Calculations on HfTaTiRuO₈ (space group P1̄, triclinic) with LAK (remark: doubtful: it includes the strain energy of another functional's geometry) yield a formation energy referenced to the C2/m phases of HfTaTi₂O₈ and HfTaRu₂O₈ of -42.18 meV per atom.